Relaxed structures from a DFT study of atomic C adsorbed on Al-terminated γ-TiAl(110) precovered with 13.9 N per nm²

They can include metastable forms and reference structures, such as a clean host or a free molecule. Learned potentials proposed many of the starting structures, and made any amorphous part.

A slab (Al48N19Ti36), relaxed in rev-vdW-DF2 with the first 48 atoms held:
103
Lattice="12.1905 0 0 -4.0635 11.2331 0 0 0 22.5" pbc="T T F"
Al 0 1.404 6
Al 4.064 1.404 6
Al 8.127 1.404 6
Al 0 4.212 6
Al 4.064 4.212 6
Al 8.127 4.212 6
Al 0 7.021 6
Al 4.064 7.021 6
Al 8.127 7.021 6
Al 0 9.829 6
Al 4.064 9.829 6
Al 8.127 9.829 6
Ti 2.032 0 7.404
Ti 6.095 0 7.404
Ti 10.159 0 7.404
Ti 2.032 2.808 7.404
Ti 6.095 2.808 7.404
Ti 10.159 2.808 7.404
Ti -2.032 5.617 7.404
Ti 2.032 5.617 7.404
Ti 6.095 5.617 7.404
Ti -2.032 8.425 7.404
Ti 2.032 8.425 7.404
Ti 6.095 8.425 7.404
Al 0 1.404 8.808
Al 4.064 1.404 8.808
Al 8.127 1.404 8.808
Al 0 4.212 8.808
Al 4.064 4.212 8.808
Al 8.127 4.212 8.808
Al 0 7.021 8.808
Al 4.064 7.021 8.808
Al 8.127 7.021 8.808
Al 0 9.829 8.808
Al 4.064 9.829 8.808
Al 8.127 9.829 8.808
Ti 2.032 0 10.212
Ti 6.095 0 10.212
Ti 10.159 0 10.212
Ti 2.032 2.808 10.212
Ti 6.095 2.808 10.212
Ti 10.159 2.808 10.212
Ti -2.032 5.617 10.212
Ti 2.032 5.617 10.212
Ti 6.095 5.617 10.212
Ti -2.032 8.425 10.212
Ti 2.032 8.425 10.212
Ti 6.095 8.425 10.212
Al 4.14 6.962 11.414
Al 4.032 1.331 11.514
Al 0.018 1.372 11.525
Al 4.08 4.056 11.513
Al 8.099 4.223 11.533
Al -0.049 9.816 11.539
Al 8.172 1.439 11.563
Al -0.064 4.156 11.635
Al 8.178 9.788 11.56
Al 4.156 9.919 11.606
Al 8.126 7.028 11.695
Al -0.121 7.073 11.715
N 2.009 4.148 11.809
N 1.882 7.041 11.837
Ti 10.2 2.538 13.03
Ti 6.038 2.328 13.07
Ti 10.145 5.518 13.141
Ti -1.859 11.135 13.111
Ti 5.684 5.382 13.189
Ti 5.765 8.196 13.25
Ti 2.668 8.406 13.218
Ti 2.234 2.642 13.259
Ti 2.548 5.557 13.26
N -0.771 4.056 13.432
N 4.071 6.921 13.363
Ti -2.347 8.419 13.427
N -3.66 10.413 13.436
Ti 6.623 10.994 13.379
N -0.875 7.099 13.521
N 8.104 1.948 13.577
Ti 7.397 0.076 13.956
Al 0.533 10.255 14.118
N 5.605 0.667 14.157
N 6.078 3.803 14.337
N 8.848 5.033 14.446
N 6.302 6.702 14.507
N 10.685 1.308 14.608
N 1.455 8.77 14.642
N 6.344 9.527 14.649
Al 0.492 4.1 14.745
Al 8.11 6.702 14.677
Al 0.531 7.217 14.669
N -1.003 11.063 14.8
Al 4.019 1.4 14.941
N 1.262 2.463 14.898
Al 7.863 3.544 14.857
N 1.391 5.655 14.856
Al 4.276 3.945 15.022
N 9.067 8.174 15.145
Al 8.136 9.738 15.278
Al 0.2 1.045 15.401
Al 4.568 6.745 15.366
Al 4.681 9.388 15.501
Al 9.086 1.45 15.605
N 4.076 11.101 15.663

A slab (Al48N19Ti36), relaxed in rev-vdW-DF2 with the first 48 atoms held:
103
Lattice="12.1905 0 0 -4.0635 11.2331 0 0 0 22.5" pbc="T T F"
Al 0 1.404 6
Al 4.064 1.404 6
Al 8.127 1.404 6
Al 0 4.212 6
Al 4.064 4.212 6
Al 8.127 4.212 6
Al 0 7.021 6
Al 4.064 7.021 6
Al 8.127 7.021 6
Al 0 9.829 6
Al 4.064 9.829 6
Al 8.127 9.829 6
Ti 2.032 0 7.404
Ti 6.095 0 7.404
Ti 10.159 0 7.404
Ti 2.032 2.808 7.404
Ti 6.095 2.808 7.404
Ti 10.159 2.808 7.404
Ti -2.032 5.617 7.404
Ti 2.032 5.617 7.404
Ti 6.095 5.617 7.404
Ti -2.032 8.425 7.404
Ti 2.032 8.425 7.404
Ti 6.095 8.425 7.404
Al 0 1.404 8.808
Al 4.064 1.404 8.808
Al 8.127 1.404 8.808
Al 0 4.212 8.808
Al 4.064 4.212 8.808
Al 8.127 4.212 8.808
Al 0 7.021 8.808
Al 4.064 7.021 8.808
Al 8.127 7.021 8.808
Al 0 9.829 8.808
Al 4.064 9.829 8.808
Al 8.127 9.829 8.808
Ti 2.032 0 10.212
Ti 6.095 0 10.212
Ti 10.159 0 10.212
Ti 2.032 2.808 10.212
Ti 6.095 2.808 10.212
Ti 10.159 2.808 10.212
Ti -2.032 5.617 10.212
Ti 2.032 5.617 10.212
Ti 6.095 5.617 10.212
Ti -2.032 8.425 10.212
Ti 2.032 8.425 10.212
Ti 6.095 8.425 10.212
Al 3.994 1.278 11.545
Al 4.162 6.924 11.458
Al 8.122 7.036 11.526
Al -0.084 9.807 11.472
Al 0.034 1.292 11.637
Al 8.173 1.43 11.599
Al -0.002 4.103 11.613
Al 4.056 4.062 11.578
Al 0.035 7.088 11.598
Al 8.118 9.766 11.614
Al 4.167 9.935 11.595
Al 8.066 4.288 11.685
N 2.044 7.027 11.797
N 2.031 4.208 11.874
Ti -1.885 5.594 12.819
Ti 6.01 2.249 13.103
Ti 2.076 2.548 13.082
Ti 10.057 2.769 13.105
Ti 6.022 8.079 13.094
Ti 2.686 8.438 13.149
Ti -2.219 8.241 13.185
Ti 6.236 10.987 13.241
Ti -2.141 10.968 13.272
N -0.745 4.119 13.417
N -0.67 7.08 13.358
N 4.179 7.124 13.377
Ti 5.504 5.235 13.493
Ti 2.673 5.626 13.496
N 8.013 1.83 13.579
N 8.718 4.649 13.679
Al 0.469 10.212 13.958
Ti 3.248 11.212 14.01
N 5.497 0.618 14.094
Al 8.198 6.465 14.247
N 10.599 1.356 14.468
N 6.046 3.617 14.506
N 6.422 6.625 14.521
Al 0.567 7.328 14.643
N 1.525 8.861 14.602
N 6.434 9.514 14.553
Al 0.225 1.314 14.68
Al 3.788 1.255 14.736
N 1.351 2.732 14.847
Al 7.841 3.443 14.795
Al 0.455 4.273 14.761
N 1.351 5.777 14.949
N 9.167 7.894 14.892
Al 8.222 9.429 14.934
N 4.012 5.236 15.005
N -3.024 10.959 14.954
Al 4.699 6.916 15.33
Al 9.062 1.426 15.533
Al 4.43 3.535 15.476
Al 4.892 9.425 15.603
N 4.119 11.058 15.689

A slab (Al48N19Ti36), relaxed in rev-vdW-DF2 with the first 48 atoms held:
103
Lattice="12.1905 0 0 -4.0635 11.2331 0 0 0 22.5" pbc="T T F"
Al 0 1.404 6
Al 4.064 1.404 6
Al 8.127 1.404 6
Al 0 4.212 6
Al 4.064 4.212 6
Al 8.127 4.212 6
Al 0 7.021 6
Al 4.064 7.021 6
Al 8.127 7.021 6
Al 0 9.829 6
Al 4.064 9.829 6
Al 8.127 9.829 6
Ti 2.032 0 7.404
Ti 6.095 0 7.404
Ti 10.159 0 7.404
Ti 2.032 2.808 7.404
Ti 6.095 2.808 7.404
Ti 10.159 2.808 7.404
Ti -2.032 5.617 7.404
Ti 2.032 5.617 7.404
Ti 6.095 5.617 7.404
Ti -2.032 8.425 7.404
Ti 2.032 8.425 7.404
Ti 6.095 8.425 7.404
Al 0 1.404 8.808
Al 4.064 1.404 8.808
Al 8.127 1.404 8.808
Al 0 4.212 8.808
Al 4.064 4.212 8.808
Al 8.127 4.212 8.808
Al 0 7.021 8.808
Al 4.064 7.021 8.808
Al 8.127 7.021 8.808
Al 0 9.829 8.808
Al 4.064 9.829 8.808
Al 8.127 9.829 8.808
Ti 2.032 0 10.212
Ti 6.095 0 10.212
Ti 10.159 0 10.212
Ti 2.032 2.808 10.212
Ti 6.095 2.808 10.212
Ti 10.159 2.808 10.212
Ti -2.032 5.617 10.212
Ti 2.032 5.617 10.212
Ti 6.095 5.617 10.212
Ti -2.032 8.425 10.212
Ti 2.032 8.425 10.212
Ti 6.095 8.425 10.212
Al 4.127 6.926 11.411
Al 4.016 1.301 11.471
Al 0.012 1.355 11.508
Al 4.071 4.035 11.471
Al -0.018 9.819 11.538
Al 8.143 1.429 11.627
Al -0.043 4.116 11.638
Al 8.134 7.079 11.581
Al 8.168 9.833 11.592
Al 4.139 9.903 11.616
Al 8.07 4.304 11.687
Al -0.027 7.103 11.652
N 2.016 4.147 11.807
N 1.964 7.023 11.819
Ti -1.933 5.618 12.863
Ti 5.9 2.193 13.136
Ti 10.046 2.78 13.15
Ti -1.876 11.084 13.077
Ti 2.313 2.624 13.217
Ti 5.626 5.259 13.18
Ti 5.798 8.08 13.187
Ti 2.701 8.347 13.244
Ti 6.372 10.96 13.24
Ti 2.57 5.518 13.269
N -0.755 4.127 13.442
N 4.11 6.851 13.379
Ti -2.247 8.339 13.355
N -0.742 7.103 13.464
N -3.784 10.685 13.459
N 7.938 1.79 13.611
N 8.686 4.641 13.693
Ti 3.207 11.187 14.043
Al 0.452 10.168 14.167
N 5.505 0.574 14.304
Al 8.187 6.542 14.309
N 10.607 1.326 14.398
N 5.962 3.683 14.364
N 6.381 6.554 14.443
N 6.337 9.442 14.51
Al 0.526 4.051 14.723
Al 0.604 7.165 14.68
N 1.494 8.746 14.666
N 1.223 2.376 14.757
Al 7.75 3.438 14.779
N -1.109 10.958 14.815
N 1.439 5.593 14.894
Al 0.171 0.884 15.037
Al 3.892 1.307 15.021
N 9.033 8.053 14.979
Al 4.2 3.879 15.087
Al 8.087 9.616 15.197
Al 4.684 6.654 15.381
Al 9.056 1.4 15.496
Al 4.734 9.301 15.471
N 4.141 11.015 15.667

A slab (Al48N19Ti36), relaxed in rev-vdW-DF2 with the first 48 atoms held:
103
Lattice="12.1905 0 0 -4.0635 11.2331 0 0 0 22.5" pbc="T T F"
Al 0 1.404 6
Al 4.064 1.404 6
Al 8.127 1.404 6
Al 0 4.212 6
Al 4.064 4.212 6
Al 8.127 4.212 6
Al 0 7.021 6
Al 4.064 7.021 6
Al 8.127 7.021 6
Al 0 9.829 6
Al 4.064 9.829 6
Al 8.127 9.829 6
Ti 2.032 0 7.404
Ti 6.095 0 7.404
Ti 10.159 0 7.404
Ti 2.032 2.808 7.404
Ti 6.095 2.808 7.404
Ti 10.159 2.808 7.404
Ti -2.032 5.617 7.404
Ti 2.032 5.617 7.404
Ti 6.095 5.617 7.404
Ti -2.032 8.425 7.404
Ti 2.032 8.425 7.404
Ti 6.095 8.425 7.404
Al 0 1.404 8.808
Al 4.064 1.404 8.808
Al 8.127 1.404 8.808
Al 0 4.212 8.808
Al 4.064 4.212 8.808
Al 8.127 4.212 8.808
Al 0 7.021 8.808
Al 4.064 7.021 8.808
Al 8.127 7.021 8.808
Al 0 9.829 8.808
Al 4.064 9.829 8.808
Al 8.127 9.829 8.808
Ti 2.032 0 10.212
Ti 6.095 0 10.212
Ti 10.159 0 10.212
Ti 2.032 2.808 10.212
Ti 6.095 2.808 10.212
Ti 10.159 2.808 10.212
Ti -2.032 5.617 10.212
Ti 2.032 5.617 10.212
Ti 6.095 5.617 10.212
Ti -2.032 8.425 10.212
Ti 2.032 8.425 10.212
Ti 6.095 8.425 10.212
Al 4.172 6.99 11.386
Al 4.056 4.017 11.513
Al -0.09 9.821 11.533
Al 0.016 1.32 11.649
Al 3.963 1.281 11.557
Al 8.186 1.466 11.566
Al -0.018 4.108 11.605
Al 8.125 7.042 11.572
Al -0.021 7.101 11.625
Al 8.131 9.765 11.64
Al 4.195 9.942 11.593
Al 8.101 4.295 11.684
N 2.027 4.189 11.802
N 1.989 7.064 11.788
Ti -1.88 5.555 12.877
Ti 5.998 2.294 13.024
Ti 10.128 2.68 13.101
Ti 5.646 5.351 13.132
Ti 2.094 2.602 13.157
Ti 2.598 5.645 13.183
Ti 5.887 8.209 13.164
Ti 2.754 8.447 13.188
N 4.147 6.95 13.336
Ti -2.217 8.26 13.253
N -0.666 4.11 13.436
N -0.674 7.075 13.432
N 8.021 1.9 13.542
Ti -2.18 11.029 13.512
N 8.742 4.689 13.747
Ti 6.764 11.085 13.677
Ti 7.393 0.046 13.934
N 5.592 0.668 14.089
Al 0.566 10.256 14.069
N 6.003 3.769 14.28
Al 8.197 6.478 14.291
N 6.394 6.63 14.416
Al 0.651 7.311 14.637
N 1.583 8.854 14.625
N 6.382 9.434 14.667
N 10.57 1.575 14.758
Al 7.762 3.481 14.754
Al 0.565 4.319 14.758
Al 3.98 1.393 14.889
N 1.564 5.79 14.85
N -3.649 11.009 14.865
N -0.896 10.976 14.886
N 1.425 2.755 14.993
N 9.184 7.862 14.994
Al 0.159 1.515 15.138
Al 4.273 3.927 15.065
Al 8.137 9.29 15.179
Al 4.68 6.716 15.318
Al 4.681 9.341 15.454
N 4.131 11.074 15.632
Al 8.957 1.506 15.669

A slab (Al48CN19Ti36), relaxed in rev-vdW-DF2 with the first 48 atoms held:
104
Lattice="12.1905 0 0 -4.0635 11.2331 0 0 0 22.5" pbc="T T F"
Al 0 1.404 6
Al 4.064 1.404 6
Al 8.127 1.404 6
Al 0 4.212 6
Al 4.064 4.212 6
Al 8.127 4.212 6
Al 0 7.021 6
Al 4.064 7.021 6
Al 8.127 7.021 6
Al 0 9.829 6
Al 4.064 9.829 6
Al 8.127 9.829 6
Ti 2.032 0 7.404
Ti 6.095 0 7.404
Ti 10.159 0 7.404
Ti 2.032 2.808 7.404
Ti 6.095 2.808 7.404
Ti 10.159 2.808 7.404
Ti -2.032 5.617 7.404
Ti 2.032 5.617 7.404
Ti 6.095 5.617 7.404
Ti -2.032 8.425 7.404
Ti 2.032 8.425 7.404
Ti 6.095 8.425 7.404
Al 0 1.404 8.808
Al 4.064 1.404 8.808
Al 8.127 1.404 8.808
Al 0 4.212 8.808
Al 4.064 4.212 8.808
Al 8.127 4.212 8.808
Al 0 7.021 8.808
Al 4.064 7.021 8.808
Al 8.127 7.021 8.808
Al 0 9.829 8.808
Al 4.064 9.829 8.808
Al 8.127 9.829 8.808
Ti 2.032 0 10.212
Ti 6.095 0 10.212
Ti 10.159 0 10.212
Ti 2.032 2.808 10.212
Ti 6.095 2.808 10.212
Ti 10.159 2.808 10.212
Ti -2.032 5.617 10.212
Ti 2.032 5.617 10.212
Ti 6.095 5.617 10.212
Ti -2.032 8.425 10.212
Ti 2.032 8.425 10.212
Ti 6.095 8.425 10.212
Al 4.082 7.219 11.399
Al 4.079 1.289 11.515
Al 4.109 3.992 11.521
Al 8.124 4.24 11.531
Al -0.055 9.842 11.496
Al 8.013 7.005 11.558
Al -0.028 1.376 11.701
Al 8.265 1.507 11.664
Al 0.102 7.056 11.662
N 2.116 7.092 11.722
Al 8.081 9.795 11.656
Al 4.076 9.963 11.691
Al 0.09 4.227 11.753
N 2.14 4.095 11.894
Ti 5.692 5.545 12.853
Ti -1.98 8.239 12.915
Ti 6.131 2.527 13.141
Ti 2.757 5.705 13.057
Ti 5.839 8.375 13.057
N 4.37 7.017 13.295
Ti -2.238 11.102 13.289
Ti 10.331 3.237 13.416
N -0.466 7.224 13.443
Ti 2.572 2.682 13.524
N 8.127 1.972 13.597
N -0.401 4.459 13.589
Al 0.532 10.569 13.967
Ti 7.594 0.17 14.067
Al 7.92 5.988 14.081
Ti 6.714 11.192 14.065
N 3.166 0.729 14.32
N 5.815 0.799 14.282
C 6.428 4.345 14.303
N 9.202 4.566 14.308
Ti 3.015 8.216 14.363
Ti -1.542 5.934 14.543
N 9.144 7.398 14.454
Al 8.467 9.16 14.611
N 1.356 9.122 14.748
N 6.638 9.151 14.684
N 10.822 1.885 14.837
N 2.085 6.302 14.847
N -3.618 11.053 14.833
Al 0.453 1.672 15.001
Al 7.946 3.378 15.012
Al 4.547 4.139 15.014
Al 0.553 7.475 15.005
N 1.57 3.102 15.121
Al 0.817 4.787 15.099
Al 4.466 1.623 15.348
N 4.903 11.139 15.492
Al 5.113 9.344 15.658
N -0.353 6.047 15.926
Al 9.364 1.617 15.981
N 3.946 8.04 16.028
Al 3.568 6.239 16.116

A slab (Al48CN19Ti36), relaxed in rev-vdW-DF2 with the first 48 atoms held:
104
Lattice="12.1905 0 0 -4.0635 11.2331 0 0 0 22.5" pbc="T T F"
Al 0 1.404 6
Al 4.064 1.404 6
Al 8.127 1.404 6
Al 0 4.212 6
Al 4.064 4.212 6
Al 8.127 4.212 6
Al 0 7.021 6
Al 4.064 7.021 6
Al 8.127 7.021 6
Al 0 9.829 6
Al 4.064 9.829 6
Al 8.127 9.829 6
Ti 2.032 0 7.404
Ti 6.095 0 7.404
Ti 10.159 0 7.404
Ti 2.032 2.808 7.404
Ti 6.095 2.808 7.404
Ti 10.159 2.808 7.404
Ti -2.032 5.617 7.404
Ti 2.032 5.617 7.404
Ti 6.095 5.617 7.404
Ti -2.032 8.425 7.404
Ti 2.032 8.425 7.404
Ti 6.095 8.425 7.404
Al 0 1.404 8.808
Al 4.064 1.404 8.808
Al 8.127 1.404 8.808
Al 0 4.212 8.808
Al 4.064 4.212 8.808
Al 8.127 4.212 8.808
Al 0 7.021 8.808
Al 4.064 7.021 8.808
Al 8.127 7.021 8.808
Al 0 9.829 8.808
Al 4.064 9.829 8.808
Al 8.127 9.829 8.808
Ti 2.032 0 10.212
Ti 6.095 0 10.212
Ti 10.159 0 10.212
Ti 2.032 2.808 10.212
Ti 6.095 2.808 10.212
Ti 10.159 2.808 10.212
Ti -2.032 5.617 10.212
Ti 2.032 5.617 10.212
Ti 6.095 5.617 10.212
Ti -2.032 8.425 10.212
Ti 2.032 8.425 10.212
Ti 6.095 8.425 10.212
Al 8.211 1.452 11.549
Al 4.078 4.117 11.535
Al 4.136 6.939 11.495
Al -0.03 9.835 11.533
Al 4.123 9.954 11.521
Al -0.044 1.348 11.607
Al 4.071 1.346 11.594
Al 8.106 4.228 11.566
Al 8.14 7.052 11.603
Al 0.006 7.06 11.661
Al 8.032 9.879 11.733
Al -0.099 4.089 11.753
N 1.96 4.215 11.826
N 2.101 7.044 11.869
Ti 5.896 8.389 12.917
Ti 2.029 0.002 12.992
Ti -2.002 5.591 13.02
N 0.027 0.055 13.177
Ti 10.024 0.196 13.219
Ti 6.266 2.195 13.245
Ti 2.311 2.768 13.194
Ti 5.763 5.379 13.184
Ti -2.125 8.425 13.177
Ti 2.699 8.485 13.179
N -0.709 7.077 13.447
N 8.141 1.44 13.516
N -0.972 4.004 13.533
Ti 2.716 5.583 13.543
C 4.472 9.715 13.595
N 6.497 6.948 14.086
Al 0.475 10.195 14.105
Ti 9.471 3.025 14.188
N 8.744 5.064 14.239
N 5.494 0.633 14.265
N 6.154 3.783 14.348
Al 8.289 6.909 14.478
Ti 3.252 11.138 14.475
N 1.205 2.392 14.705
Al 0.407 4.033 14.727
N 4.235 5.634 14.742
Al 0.624 7.19 14.667
N 1.517 8.783 14.665
Al 0.056 0.945 14.944
Al 3.798 1.297 14.862
N 10.476 1.345 14.9
N 1.348 5.562 14.905
N -2.959 8.418 14.913
N -1.111 10.833 14.883
Al 4.351 3.787 14.964
Al 7.504 4.376 15.582
Al 4.888 9.326 15.63
Al -2.696 10.087 15.624
Al 5.499 6.667 15.705
N 8.661 3.007 15.98
Al 9.114 1.278 16.137
N 4.133 10.953 16.16

A slab (Al48CN19Ti36), relaxed in rev-vdW-DF2 with the first 48 atoms held:
104
Lattice="12.1905 0 0 -4.0635 11.2331 0 0 0 22.5" pbc="T T F"
Al 0 1.404 6
Al 4.064 1.404 6
Al 8.127 1.404 6
Al 0 4.212 6
Al 4.064 4.212 6
Al 8.127 4.212 6
Al 0 7.021 6
Al 4.064 7.021 6
Al 8.127 7.021 6
Al 0 9.829 6
Al 4.064 9.829 6
Al 8.127 9.829 6
Ti 2.032 0 7.404
Ti 6.095 0 7.404
Ti 10.159 0 7.404
Ti 2.032 2.808 7.404
Ti 6.095 2.808 7.404
Ti 10.159 2.808 7.404
Ti -2.032 5.617 7.404
Ti 2.032 5.617 7.404
Ti 6.095 5.617 7.404
Ti -2.032 8.425 7.404
Ti 2.032 8.425 7.404
Ti 6.095 8.425 7.404
Al 0 1.404 8.808
Al 4.064 1.404 8.808
Al 8.127 1.404 8.808
Al 0 4.212 8.808
Al 4.064 4.212 8.808
Al 8.127 4.212 8.808
Al 0 7.021 8.808
Al 4.064 7.021 8.808
Al 8.127 7.021 8.808
Al 0 9.829 8.808
Al 4.064 9.829 8.808
Al 8.127 9.829 8.808
Ti 2.032 0 10.212
Ti 6.095 0 10.212
Ti 10.159 0 10.212
Ti 2.032 2.808 10.212
Ti 6.095 2.808 10.212
Ti 10.159 2.808 10.212
Ti -2.032 5.617 10.212
Ti 2.032 5.617 10.212
Ti 6.095 5.617 10.212
Ti -2.032 8.425 10.212
Ti 2.032 8.425 10.212
Ti 6.095 8.425 10.212
Al 4.087 4.091 11.428
Al 4.109 7.012 11.399
Al 8.094 7.064 11.436
Al 4.001 1.295 11.539
Al 8.187 9.764 11.533
Al 0.026 1.351 11.594
Al -0.084 9.816 11.606
Al 8.156 1.495 11.687
Al 8.237 4.289 11.743
Al -0.084 6.998 11.707
Al 4.161 9.957 11.684
N 2.006 4.148 11.802
N 1.951 7.095 11.767
Al -0.13 4.148 11.863
Ti 5.888 8.093 12.992
Ti -2.195 8.194 12.993
Ti 2.534 5.674 13.105
Ti 5.359 5.318 13.246
Ti -2.012 11.183 13.203
Ti 5.78 2.322 13.283
Ti 2.56 8.472 13.268
Ti 2.607 2.913 13.361
C 4.164 7.023 13.443
N -0.713 6.976 13.508
N -3.52 9.862 13.512
N 7.827 1.86 13.571
Ti 6.892 10.908 13.561
Ti 9.998 2.974 13.683
N 8.773 4.606 13.653
N -0.539 3.95 13.809
Al 7.834 6.229 13.865
Ti 7.309 0.091 14.159
Al 0.389 10.316 14.233
Al 0.275 2.049 14.266
N 5.518 0.662 14.447
N 6.047 3.888 14.489
N 6.343 9.178 14.647
N 10.905 1.198 14.707
Ti -1.751 5.785 14.668
N 1.315 8.825 14.688
Al 7.772 3.455 14.805
Al 8.075 8.725 14.842
N 1.938 6.016 14.904
N 9.057 7.218 14.897
N -1.158 11.171 14.879
N 1.668 3.001 15.02
Al 0.496 7.207 15.001
Al 0.733 4.593 15.242
Al 3.942 1.433 15.253
Al 3.719 6.573 15.441
Al 4.612 9.162 15.408
Al 4.454 3.958 15.514
N 9.226 3.01 15.742
N 4.304 10.986 15.696
Al 9.42 1.231 15.802
N -0.478 5.837 15.972

A slab (Al48N19Ti36), relaxed in rev-vdW-DF2 with the first 48 atoms held:
103
Lattice="12.1905 0 0 -4.0635 11.2331 0 0 0 22.5" pbc="T T F"
Al 0 1.404 6
Al 4.064 1.404 6
Al 8.127 1.404 6
Al 0 4.212 6
Al 4.064 4.212 6
Al 8.127 4.212 6
Al 0 7.021 6
Al 4.064 7.021 6
Al 8.127 7.021 6
Al 0 9.829 6
Al 4.064 9.829 6
Al 8.127 9.829 6
Ti 2.032 0 7.404
Ti 6.095 0 7.404
Ti 10.159 0 7.404
Ti 2.032 2.808 7.404
Ti 6.095 2.808 7.404
Ti 10.159 2.808 7.404
Ti -2.032 5.617 7.404
Ti 2.032 5.617 7.404
Ti 6.095 5.617 7.404
Ti -2.032 8.425 7.404
Ti 2.032 8.425 7.404
Ti 6.095 8.425 7.404
Al 0 1.404 8.808
Al 4.064 1.404 8.808
Al 8.127 1.404 8.808
Al 0 4.212 8.808
Al 4.064 4.212 8.808
Al 8.127 4.212 8.808
Al 0 7.021 8.808
Al 4.064 7.021 8.808
Al 8.127 7.021 8.808
Al 0 9.829 8.808
Al 4.064 9.829 8.808
Al 8.127 9.829 8.808
Ti 2.032 0 10.212
Ti 6.095 0 10.212
Ti 10.159 0 10.212
Ti 2.032 2.808 10.212
Ti 6.095 2.808 10.212
Ti 10.159 2.808 10.212
Ti -2.032 5.617 10.212
Ti 2.032 5.617 10.212
Ti 6.095 5.617 10.212
Ti -2.032 8.425 10.212
Ti 2.032 8.425 10.212
Ti 6.095 8.425 10.212
Al 8.22 1.447 11.533
Al 4.081 4.125 11.531
Al 4.134 7 11.514
Al 4.084 9.978 11.527
Al -0.006 1.358 11.582
Al 4.095 1.355 11.608
Al 8.107 4.226 11.568
Al -0.01 7.068 11.646
Al 8.081 7.07 11.646
Al 0.011 9.831 11.561
Al -0.096 4.099 11.749
Al 8.037 9.893 11.734
N 1.966 4.213 11.827
N 2.087 7.008 11.833
Ti 2.064 0.013 12.995
Ti -2.001 5.629 12.996
Ti 5.765 8.529 13.007
Ti 2.465 8.557 13.031
Ti 5.797 5.417 13.131
N 0.078 0.091 13.187
Ti 10.157 0.298 13.195
Ti 2.327 2.773 13.211
Ti -2.121 8.437 13.182
Ti 6.321 2.216 13.26
N -0.702 7.1 13.445
N 8.201 1.415 13.482
N -0.958 4.042 13.519
Ti 2.713 5.593 13.507
N 6.55 7.009 13.949
Ti 9.492 3.07 14.14
N 8.757 5.09 14.212
Al 0.487 10.213 14.156
N 5.55 0.641 14.288
N 6.153 3.819 14.334
Ti 3.257 11.048 14.265
Al 8.293 6.923 14.543
N 1.221 2.432 14.723
Al 0.412 4.061 14.721
N 4.255 5.686 14.681
Al 0.612 7.198 14.69
N 1.512 8.78 14.68
Al 3.85 1.324 14.857
N 10.513 1.391 14.878
Al 4.341 3.836 14.892
N 1.362 5.582 14.89
N -2.938 8.438 14.92
N -1.094 10.875 14.899
Al 0.09 0.979 14.972
Al 5.135 9.458 15.449
Al 7.524 4.389 15.517
Al 5.484 6.798 15.571
Al -2.682 10.112 15.627
N 8.651 3.018 15.929
Al 9.041 1.272 15.984
N 4.13 10.908 15.96
